crystal & space group & case & functional & remark & result \\
\hline
rutile SnO2 & P4_2/mnm & defect pair of Sn-site Nb and Sn-site Al (NbSn–AlSn), charge +1, spin 1/2, about Cs symmetry, nucleus: Sn with 6 O at 2.03 to 2.25 Å, 2.25 Å from the atom with the most spin & r²SCAN on HSE06 geometries & - & spin-up minus spin-down electron count in the atom's Voronoi cell -0.007 electrons \\
4H-SiC & - & defect pair of antisite Si on the C sublattice and Si-site Al (SiC–AlSi), 4H polytype, charge 0, spin 1/2, on the quasi-cubic site of C and the quasi-cubic site of Si, about C3v symmetry, nucleus: Si with 4 C at 1.87 to 1.92 Å, 4.73 Å from the atom with the most spin, mean of 3 alike & HSE06 & - & spin-up minus spin-down electron count in the atom's Voronoi cell 0.013 electrons; atomic s spin population ρ_s (PAW sphere) 0.001 electrons; p-orbital spin population in the atom's PAW sphere 0.006 electrons; integrated d spin density inside the atomic PAW sphere 0.002 electrons \\
hexagonal La2O3 & - & defect pair of the La vacancy and La-site Hf (VLa–HfLa), charge -3, spin 1/2, about C1 symmetry, nucleus: La with 7 O at 2.32 to 2.90 Å, 3.75 Å from the atom with the most spin & r²SCAN on HSE06 geometries & not fully relaxed; probably depends on the cell's size & spin-up minus spin-down electron count in the atom's Voronoi cell 0.102 electrons \\
ordered Hf0.5Zr0.5O2 & Pc & defect pair of an O self-interstitial and Hf-site Si (O_i–Si_Hf), polar orthorhombic phase, Hf and Zr in alternate (001) planes, charge +1, spin 1/2, about C1 symmetry, nucleus: Si with 6 O at 1.73 to 1.88 Å, part of the defect, 1.83 Å from the atom with the most spin & HSE06 & this charge is never the stable one & spin-up minus spin-down electron count in the atom's Voronoi cell -0.006 electrons; atomic s spin population ρ_s (PAW sphere) -0.002 electrons; p-orbital spin population in the atom's PAW sphere -0.004 electrons; integrated d spin density inside the atomic PAW sphere -0.001 electrons \\
ferroelectric orthorhombic HfO2 & - & defect pair of Hf-site Si and Hf-site Mg (SiHf–MgHf), charge -3, spin 1/2, about C1 symmetry, nucleus: Mg with 6 O at 2.11 to 2.27 Å, part of the defect, 3.19 Å from the atom with the most spin & PBEsol on HSE06 geometries & the electron may be partly the host's own & spin-up minus spin-down electron count in the atom's Voronoi cell 0.004 electrons \\
alpha-Al2O3 & R-3c & defect pair of Al-site Mg and O-site C (MgAl–CO), charge 0, spin 1/2, about C1 symmetry, nucleus: Al with 6 O at 1.83 to 1.98 Å, 2.88 Å from the atom with the most spin & r²SCAN on HSE06 geometries & - & spin-up minus spin-down electron count in the atom's Voronoi cell 0.006 electrons \\
monoclinic ZrO2 & P21/c & Hf on Zr's site next to interstitial O, charge +1, spin 1/2, about C1 symmetry, nucleus: Hf with 8 O at 2.04 to 2.81 Å, part of the defect, 2.81 Å from the atom with the most spin & DD-PBE0 on HSE06 geometries & this charge is never the stable one & spin-up minus spin-down electron count in the atom's Voronoi cell -0.002 electrons \\
zinc-blende GaAs & F-43m & Ga-site W (WGa), charge 0, spin 1/2, about D2d symmetry, nucleus: Ga with 4 As at 2.45 to 2.47 Å, 4.02 Å from the atom with the most spin, mean of 4 alike & HSE06 & the ground state is unsure & spin-up minus spin-down electron count in the atom's Voronoi cell 0.023 electrons; atomic s spin population ρ_s (PAW sphere) 0.009 electrons; p-orbital spin population in the atom's PAW sphere 0.015 electrons \\
diamond cubic Si & Fd-3m & In on Si's site next to Te on Si's site, charge 0, spin 1/2, about C3v symmetry, nucleus: Te with 3 Si at 2.60 to 2.61 Å and 1 In at 2.85 Å, part of the defect, 2.6 Å from the atom with the most spin & r²SCAN on HSE06 geometries & the cell is far too small for this state & spin-up minus spin-down electron count in the atom's Voronoi cell 0.020 electrons \\
C & Fd-3m & defect pair of O on a lattice site and Mg on a lattice site (OC–MgC), charge +2, spin 1, about C3v symmetry, nucleus: C with 3 C at 1.48 to 1.49 Å and 1 Mg at 1.87 Å, with the most spin, mean of 3 alike & r²SCAN on HSE06 geometries & - & spin-up minus spin-down electron count in the atom's Voronoi cell 0.377 electrons \\
ZrSiO4 & I41/amd & N on O's site next to a vacancy of O, charge 0, spin 1/2, about Cs symmetry, nucleus: Si with 2 O at 1.63 Å and 1 N at 1.64 Å, with the most spin & r²SCAN on HSE06 geometries & this charge is never the stable one & spin-up minus spin-down electron count in the atom's Voronoi cell 0.446 electrons \\
rutile TiO2 & - & Ti-site Ru (RuTi), charge +2, spin 1, about C2 symmetry, nucleus: Ti with 6 O at 1.89 to 2.13 Å, 3.66 Å from the atom with the most spin, mean of 2 alike & DD-PBE0 on HSE06 geometries & - & spin-up minus spin-down electron count in the atom's Voronoi cell 0.007 electrons \\
beta-Si3N4 & P6_3/m & Si-site Ag (AgSi), charge -2, spin 1/2, about Cs symmetry, nucleus: Si with 4 N at 1.66 to 1.75 Å, 3.13 Å from the atom with the most spin & PBEsol on HSE06 geometries & - & spin-up minus spin-down electron count in the atom's Voronoi cell 0.005 electrons \\
beta-Ga2O3 & C2/m & Li on Ga's site, charge +1, spin 3/2, on the Ga site with 4 O at a mean 1.84 Å, about Cs symmetry, nucleus: Ga with 4 O at 1.82 to 1.89 Å, 3.54 Å from the atom with the most spin, mean of 2 alike & r²SCAN on HSE06 geometries & the ground state is unsure & spin-up minus spin-down electron count in the atom's Voronoi cell -0.007 electrons \\
hafnon (HfSiO4) & - & defect pair of Si-site P and Si-site Al (PSi–AlSi), charge +1, spin 1/2, about Cs symmetry, nucleus: Al with 4 O at 1.70 to 1.81 Å, part of the defect, 1.81 Å from the atom with the most spin & DD-PBE0 on HSE06 geometries & - & spin-up minus spin-down electron count in the atom's Voronoi cell -0.005 electrons \\
cubic Y2O3 & - & Y-site vanadium, charge -1, spin 3/2, on the Y site with 6 O at a mean 2.28 Å, about S6 symmetry, nucleus: V with 6 O at 2.27 Å, part of the defect and with the most spin & DD-PBE0 on HSE06 geometries & - & spin-up minus spin-down electron count in the atom's Voronoi cell 2.775 electrons \\
wurtzite GaN & P6_3mc & defect pair of Ga-site Cd and N-site As (CdGa–AsN), charge 0, spin 1/2, about Cs symmetry, nucleus: Cd with 3 N at 2.12 to 2.13 Å and 1 As at 2.47 Å, part of the defect, 2.47 Å from the atom with the most spin & r²SCAN on HSE06 geometries & - & spin-up minus spin-down electron count in the atom's Voronoi cell 0.095 electrons \\
sinoite (Si2N2O) & - & defect pair of Si-site B and Si-site Al (BSi–AlSi), charge 0, spin 1, about C1 symmetry, nucleus: Si with 1 O at 1.62 Å and 3 N at 1.66 to 1.82 Å, 3.23 Å from the atom with the most spin & HSE06 & - & spin-up minus spin-down electron count in the atom's Voronoi cell -0.008 electrons; atomic s spin population ρ_s (PAW sphere) -0.003 electrons; p-orbital spin population in the atom's PAW sphere -0.009 electrons \\